With RPBE + a Boltzmann size-effect model, we obtain for orthorhombic ZrIr (#63) (averaged over orientations, single crystal with fully diffuse surfaces) (remark: not checked against measurements; its bulk resistivity comes from a calculation that missed its lab check) a square-wire resistivity at 295 K (5 nm wide) of 77.6 μΩ cm, a square-wire resistivity at 295 K (10 nm wide) of 49.9 μΩ cm, a square-wire resistivity at 295 K (20 nm wide) of 35.8 μΩ cm and a square-wire resistivity at 295 K (50 nm wide) of 27.3 μΩ cm. Calculations on In (I4/mmm) ((001) top surface, current along [100], single crystal with fully diffuse surfaces) with r²SCAN + a Boltzmann size-effect model (remark: not checked against measurements) yield a square-wire resistivity at 295 K (5 nm wide) of 25.5 μΩ cm, a square-wire resistivity at 295 K (10 nm wide) of 17.3 μΩ cm and a square-wire resistivity at 295 K (20 nm wide) of 13.4 μΩ cm. Calculations on OsSi (Pm-3m) ((111) top surface, current in that plane and perpendicular to [10-1], single crystal with fully diffuse surfaces) with r²SCAN + a Boltzmann size-effect model (remark: not checked against measurements; its bulk resistivity comes from a calculation that missed its lab check) yield a square-wire resistivity at 295 K (5 nm wide) of 39.1 μΩ cm, a square-wire resistivity at 295 K (10 nm wide) of 22.2 μΩ cm and a square-wire resistivity at 295 K (20 nm wide) of 13.5 μΩ cm. Calculations on epsilon-NiIn ((10-10) top surface, current along [0001], single crystal with fully diffuse surfaces) with r²SCAN + a Boltzmann size-effect model (remark: not checked against measurements; its bulk resistivity comes from a calculation that missed its lab check) yield a square-wire resistivity at 295 K (5 nm wide) of 11.2 μΩ cm, a square-wire resistivity at 295 K (10 nm wide) of 7.39 μΩ cm and a square-wire resistivity at 295 K (20 nm wide) of 5.40 μΩ cm. With PBEsol + a Boltzmann size-effect model, we obtain for rhombohedral Mg2Ni3P (#166) (averaged over orientations, single crystal with fully diffuse surfaces) (remark: not checked against measurements; its bulk resistivity comes from a calculation that missed its lab check) a square-wire resistivity at 295 K (5 nm wide) of 46.6 μΩ cm, a square-wire resistivity at 295 K (10 nm wide) of 32.6 μΩ cm, a square-wire resistivity at 295 K (20 nm wide) of 25.6 μΩ cm and a square-wire resistivity at 295 K (50 nm wide) of 21.6 μΩ cm. With r²SCAN + a Boltzmann size-effect model, we obtain for cubic LiIrAl2 (#225) (averaged over orientations, single crystal with fully diffuse surfaces) (remark: not checked against measurements; its bulk resistivity comes from a calculation that missed its lab check) a square-wire resistivity at 295 K (5 nm wide) of 26.6 μΩ cm, a square-wire resistivity at 295 K (10 nm wide) of 18.1 μΩ cm, a square-wire resistivity at 295 K (20 nm wide) of 13.8 μΩ cm and a square-wire resistivity at 295 K (50 nm wide) of 11.3 μΩ cm. With r²SCAN + a Boltzmann size-effect model, we obtain for cubic PtIn2 (#225) (averaged over orientations, single crystal with fully diffuse surfaces) (remark: not checked against measurements; its bulk resistivity comes from a calculation that missed its lab check) a square-wire resistivity at 295 K (5 nm wide) of 24.1 μΩ cm, a square-wire resistivity at 295 K (10 nm wide) of 14.8 μΩ cm, a square-wire resistivity at 295 K (20 nm wide) of 10.1 μΩ cm and a square-wire resistivity at 295 K (50 nm wide) of 7.34 μΩ cm. With r²SCAN + a Boltzmann size-effect model, we obtain for ScCu2Si2 (I4/mmm) (averaged over orientations, single crystal with fully diffuse surfaces) (remark: not checked against measurements; its bulk resistivity comes from a calculation that missed its lab check) a square-wire resistivity at 295 K (5 nm wide) of 44.9 μΩ cm, a square-wire resistivity at 295 K (10 nm wide) of 27.3 μΩ cm, a square-wire resistivity at 295 K (20 nm wide) of 18.3 μΩ cm and a square-wire resistivity at 295 K (50 nm wide) of 12.9 μΩ cm. With r²SCAN + a Boltzmann size-effect model, we obtain for L11 PtCu ((0001) top surface, current in that plane and perpendicular to [11-20], single crystal with fully diffuse surfaces) (remark: not checked against measurements; its bulk resistivity comes from a calculation that missed its lab check) a square-wire resistivity at 295 K (5 nm wide) of 14.4 μΩ cm, a square-wire resistivity at 295 K (10 nm wide) of 8.66 μΩ cm and a square-wire resistivity at 295 K (20 nm wide) of 5.73 μΩ cm. With r²SCAN + a Boltzmann size-effect model, we obtain for CrB-type ZrAl ((101) top surface, current along [10-1], single crystal with fully diffuse surfaces) (remark: not checked against measurements; its bulk resistivity comes from a calculation that missed its lab check) a square-wire resistivity at 295 K (5 nm wide) of 67.7 μΩ cm, a square-wire resistivity at 295 K (10 nm wide) of 49.2 μΩ cm and a square-wire resistivity at 295 K (20 nm wide) of 40.3 μΩ cm. With r²SCAN + a Boltzmann size-effect model, we obtain for tetragonal Ta2Si (#140) ((110) top surface, current along [001], single crystal with fully diffuse surfaces) (remark: not checked against measurements; its bulk resistivity comes from a calculation that missed its lab check) a square-wire resistivity at 295 K (5 nm wide) of 45.5 μΩ cm, a square-wire resistivity at 295 K (10 nm wide) of 37.0 μΩ cm and a square-wire resistivity at 295 K (20 nm wide) of 32.4 μΩ cm. Calculations on Heusler LiRhGa2 ((001) top surface, current in that plane and perpendicular to [110], single crystal with fully diffuse surfaces) with r²SCAN + a Boltzmann size-effect model (remark: not checked against measurements; its bulk resistivity comes from a calculation that missed its lab check) yield a square-wire resistivity at 295 K (5 nm wide) of 32.6 μΩ cm, a square-wire resistivity at 295 K (10 nm wide) of 24.0 μΩ cm and a square-wire resistivity at 295 K (20 nm wide) of 20.0 μΩ cm. With r²SCAN + a Boltzmann size-effect model, we obtain for V2GaC MAX phase ((10-10) top surface, current in that plane and perpendicular to [-12-10], single crystal with fully diffuse surfaces) (remark: not checked against measurements; its bulk resistivity comes from a calculation that missed its lab check) a square-wire resistivity at 295 K (5 nm wide) of 82.8 μΩ cm, a square-wire resistivity at 295 K (10 nm wide) of 62.5 μΩ cm and a square-wire resistivity at 295 K (20 nm wide) of 52.0 μΩ cm. With r²SCAN + a Boltzmann size-effect model, we obtain for CsCl-type LuPd (Pm-3m) ((001) top surface, current along [100], single crystal with fully diffuse surfaces) (remark: not checked against measurements; its bulk resistivity comes from a calculation that missed its lab check) a square-wire resistivity at 295 K (5 nm wide) of 17.3 μΩ cm, a square-wire resistivity at 295 K (10 nm wide) of 12.7 μΩ cm and a square-wire resistivity at 295 K (20 nm wide) of 10.2 μΩ cm. Calculations on cubic Ni2ZnGe (#225) ((001) top surface, current in that plane and perpendicular to [110], single crystal with fully diffuse surfaces) with r²SCAN + a Boltzmann size-effect model (remark: not checked against measurements; its bulk resistivity comes from a calculation that missed its lab check) yield a square-wire resistivity at 295 K (5 nm wide) of 30.0 μΩ cm, a square-wire resistivity at 295 K (10 nm wide) of 22.1 μΩ cm and a square-wire resistivity at 295 K (20 nm wide) of 18.0 μΩ cm. With r²SCAN + a Boltzmann size-effect model, we obtain for tetragonal Ta3Be2 (#127) (averaged over orientations, single crystal with fully diffuse surfaces) (remark: not checked against measurements; its bulk resistivity comes from a calculation that missed its lab check; the phonons aren't converged) a square-wire resistivity at 295 K (5 nm wide) of 52.4 μΩ cm, a square-wire resistivity at 295 K (10 nm wide) of 42.1 μΩ cm, a square-wire resistivity at 295 K (20 nm wide) of 37.2 μΩ cm and a square-wire resistivity at 295 K (50 nm wide) of 34.4 μΩ cm. With r²SCAN with spin–orbit coupling + a Boltzmann size-effect model, we obtain for cubic LiPtGa2 (#225) (averaged over orientations, single crystal with fully diffuse surfaces) (remark: not checked against measurements; its bulk resistivity comes from a calculation that missed its lab check) a square-wire resistivity at 295 K (5 nm wide) of 35.6 μΩ cm, a square-wire resistivity at 295 K (10 nm wide) of 23.7 μΩ cm, a square-wire resistivity at 295 K (20 nm wide) of 17.8 μΩ cm and a square-wire resistivity at 295 K (50 nm wide) of 14.3 μΩ cm. Calculations on rocksalt YS (#225) ((111) top surface, current along [10-1], single crystal with fully diffuse surfaces) with r²SCAN + a Boltzmann size-effect model (remark: not checked against measurements; its bulk resistivity comes from a calculation that missed its lab check) yield a square-wire resistivity at 295 K (5 nm wide) of 43.7 μΩ cm, a square-wire resistivity at 295 K (10 nm wide) of 33.0 μΩ cm and a square-wire resistivity at 295 K (20 nm wide) of 28.0 μΩ cm. Calculations on TiSi2-type TiGe2 ((010) top surface, current in that plane and perpendicular to [100], single crystal with fully diffuse surfaces, with a the shortest axis and c the longest) with r²SCAN + a Boltzmann size-effect model (remark: not checked against measurements; its bulk resistivity comes from a calculation that missed its lab check) yield a square-wire resistivity at 295 K (5 nm wide) of 41.9 μΩ cm, a square-wire resistivity at 295 K (10 nm wide) of 27.4 μΩ cm and a square-wire resistivity at 295 K (20 nm wide) of 20.2 μΩ cm. With r²SCAN + a Boltzmann size-effect model, we obtain for trigonal Ta2N (#164) ((0001) top surface, current along [11-20], single crystal with fully diffuse surfaces) (remark: not checked against measurements; its bulk resistivity comes from a calculation that missed its lab check) a square-wire resistivity at 295 K (5 nm wide) of 46.5 μΩ cm, a square-wire resistivity at 295 K (10 nm wide) of 34.0 μΩ cm and a square-wire resistivity at 295 K (20 nm wide) of 27.8 μΩ cm. With r²SCAN + a Boltzmann size-effect model, we obtain for orthorhombic NiSi (#62) ((111) top surface, current along [1-10], single crystal with fully diffuse surfaces) (remark: not checked against measurements; its bulk resistivity comes from a calculation that missed its lab check) a square-wire resistivity at 295 K (5 nm wide) of 30.8 μΩ cm, a square-wire resistivity at 295 K (10 nm wide) of 19.5 μΩ cm and a square-wire resistivity at 295 K (20 nm wide) of 13.8 μΩ cm. With r²SCAN + a Boltzmann size-effect model, we obtain for Li2AgAl (F-43m) (averaged over orientations, single crystal with fully diffuse surfaces) (remark: not checked against measurements; its bulk resistivity comes from a calculation that missed its lab check) a square-wire resistivity at 295 K (5 nm wide) of 23.8 μΩ cm, a square-wire resistivity at 295 K (10 nm wide) of 15.1 μΩ cm, a square-wire resistivity at 295 K (20 nm wide) of 10.7 μΩ cm and a square-wire resistivity at 295 K (50 nm wide) of 8.14 μΩ cm. Calculations on β-ZrSi (Cmcm) ((101) top surface, current in that plane and perpendicular to [10-1], single crystal with fully diffuse surfaces) with r²SCAN + a Boltzmann size-effect model (remark: not checked against measurements; its bulk resistivity comes from a calculation that missed its lab check) yield a square-wire resistivity at 295 K (5 nm wide) of 46.0 μΩ cm, a square-wire resistivity at 295 K (10 nm wide) of 30.5 μΩ cm and a square-wire resistivity at 295 K (20 nm wide) of 22.3 μΩ cm. With r²SCAN + a Boltzmann size-effect model, we obtain for trigonal NiCuSb2 (#164) ((0001) top surface, current along [11-20], single crystal with fully diffuse surfaces) (remark: not checked against measurements; its bulk resistivity comes from a calculation that missed its lab check) a square-wire resistivity at 295 K (5 nm wide) of 28.0 μΩ cm, a square-wire resistivity at 295 K (10 nm wide) of 17.9 μΩ cm and a square-wire resistivity at 295 K (20 nm wide) of 12.8 μΩ cm.